First-principles data

| formula | symmetry | system | theory | remark | result |
|---|---|---|---|---|---|
| ThCr2Si2-type LaCo₂Si₂ | I4/mmm | neutral point defect Si(Co), 25-atom host supercell | SCAN | - | electronic DOS in a window of about ±0.4 eV centered on the Fermi energy 0.601 states/eV per atom |
| Pd₆InSb | P4/mmm | neutral point defect In(Sb), 32-atom host supercell | HSE | - | electronic DOS in a window of about ±0.4 eV centered on the Fermi energy 0.357 states/eV per atom |
| ScMn3Rh3P4 | P-6m2 | - | GGA-PBEsol | - | electronic DOS in a window of about ±0.4 eV centered on the Fermi energy 0.628 states/eV per atom; spin polarization near the Fermi level -9.33 %; maximum site-projected spin moment 0.850 Bohr magnetons |
| L12 Pt₃Ag | - | point defect Pb(Ag), 25% Pb substitution | r²SCAN | - | electronic DOS in a window of about ±0.4 eV centered on the Fermi energy 0.843 states/eV per atom |
| Hf₂WTiO₈ | Cmm2 | - | WC | - | electronic DOS in a window of about ±0.4 eV centered on the Fermi energy 0.355 states/eV per atom; spin polarization near the Fermi level 60.22 %; maximum site-projected spin moment 1.027 Bohr magnetons |
| Fe₃Co₅ | R-3m | neutral point defect V(Fe) (site 2 of 2), 32-atom host supercell | r2SCAN+rVV10 | - | electronic DOS in a window of about ±0.4 eV centered on the Fermi energy 0.576 states/eV per atom; spin polarization near the Fermi level -52.07 %; total spin magnetic moment of the cell 68.93 Bohr magnetons; maximum site-projected spin moment 3.066 Bohr magnetons |
| NbAuIn | P63/mmc | - | TM | - | electronic DOS in a window of about ±0.4 eV centered on the Fermi energy 0.897 states/eV per atom |
| La₂ScPt₄Ga₃ | P-4m2 | neutral point defect V(Pt) (site 3 of 3), 30-atom host supercell | r²SCAN | - | electronic DOS in a window of about ±0.4 eV centered on the Fermi energy 0.683 states/eV per atom |
| Zr₃AlC₂ MAX phase | - | point defect Si(C), site fraction 1/16 | vdW-DF-cx | - | electronic DOS in a window of about ±0.4 eV centered on the Fermi energy 0.321 states/eV per atom |
| Hf₄NbN₅ | I4/m | neutral point defect V(Hf), 30-atom host supercell | HSE12 | - | electronic DOS in a window of about ±0.4 eV centered on the Fermi energy 0.196 states/eV per atom |
| Ag₇Cu₂ | C2/m | - | HSE | - | electronic DOS in a window of about ±0.4 eV centered on the Fermi energy 0.232 states/eV per atom |
| In₅BN₃P₃ | P3m1 | - | TM | - | electronic DOS in a window of about ±0.4 eV centered on the Fermi energy 0.087 states/eV per atom |
| HfNb2V3N6 | P3m1 | neutral Hf-on-V antisite (site 2 of 3), 48-atom cell | r²SCAN | doubtful: the average over energy may be far from the value at the Fermi level itself, and can even change the other way | electronic DOS in a window of about ±0.4 eV centered on the Fermi energy 0.348 states/eV per atom |
| Ba₆Au₂Al | Fmmm | neutral point defect Auᵢ, 27-atom host supercell | HSE12s | - | electronic DOS in a window of about ±0.4 eV centered on the Fermi energy 0.762 states/eV per atom |
| Y3Fe7Si2 | C2/m | neutral Y vacancy (16-fold site), 36-atom cell | r²SCAN | - | electronic DOS in a window of about ±0.4 eV centered on the Fermi energy 0.668 states/eV per atom; spin polarization near the Fermi level -39.08 %; total spin magnetic moment of the cell 42.45 Bohr magnetons; maximum site-projected spin moment 2.755 Bohr magnetons |
| Ti₅B₃Si₂ | C2/m | - | HSE | - | electronic DOS in a window of about ±0.4 eV centered on the Fermi energy 0.355 states/eV per atom |
| V2O3 | R-3 | Ti substituting for V (site 2 of 3), 6.25% Ti | GGA-PBEsol | doubtful: the cells may be in different spin or electronic states, so their differences needn't come from the stated change | electronic DOS in a window of about ±0.4 eV centered on the Fermi energy 0.657 states/eV per atom; spin polarization near the Fermi level 32.72 %; total spin magnetic moment of the cell 9.187 Bohr magnetons |
| Ta₂WMo₂Si₃ | C2/c | point defect Ti(Ta), site fraction 1/8 | DFT-LDA | - | electronic DOS in a window of about ±0.4 eV centered on the Fermi energy 0.518 states/eV per atom |
| Ta₂Nb₄Al₇ | R-3m | - | r²SCAN | - | electronic DOS in a window of about ±0.4 eV centered on the Fermi energy 0.575 states/eV per atom; mixing energy relative to Ta₆Al₇ and Nb₆Al₇ in the R-3m structure 2.361 meV/atom |
| VFe₄Al₃ | P4/mmm | - | optB86b-vdW | - | electronic DOS in a window of about ±0.4 eV centered on the Fermi energy 0.824 states/eV per atom; maximum site-projected spin moment 0.673 Bohr magnetons |
| MgRu₂Sn₂ | P4/mbm | - | HSE | - | electronic DOS in a window of about ±0.4 eV centered on the Fermi energy 0.309 states/eV per atom |
| RhBi₄ | C2/m | - | GGA-PBEsol | - | electronic DOS in a window of about ±0.4 eV centered on the Fermi energy 0.534 states/eV per atom |
| CoTe (cobalt(II) telluride) | P4/nmm | - | DFT-LDA | - | electronic DOS in a window of about ±0.4 eV centered on the Fermi energy 0.965 states/eV per atom |
| La₈Ir₃RhAu₃ | R-3m | - | HSE | - | electronic DOS in a window of about ±0.4 eV centered on the Fermi energy 0.463 states/eV per atom |